formula, system, theory, mean C–Al distance (defect C to 3 Al neighbours) [Å]
α-aluminum(III) oxide, "C substituting for O, q = -2, point group C1", HSE06 at r²SCAN's lattice, 1.903